DFT results

We ran r2SCAN+rVV10 on an inhibitor layer of N,N-dimethylaniline (bound by PhNMe2 → C8H10N* + ½ H2) on bare W(110) surface (1.48 nm² supercell, coverage of 0.7 molecules/nm²) and found that its average C-W distance in the surface bonds is 2.43 Å, its average N-W distance in the surface bonds is 2.17 Å, its mean Bader charge summed over the atoms of a molecule's largest adsorbed fragment is -1.54 e and its change in the cell's dipole moment from the uninhibited surface (positive if its positive end points outward) is 0.92 e Å.